Calculated properties

With r2SCAN+rVV10, we obtain for TlAgHg2Cl8 in P-1 a quadrupole coupling size (Hg) of 390 MHz and a highest NQR line (Hg) of 196 MHz.
Calculations on NaV4O10 in P-1, triclinic with r2SCAN+U yield an electron effective mass of 7.70 electron masses.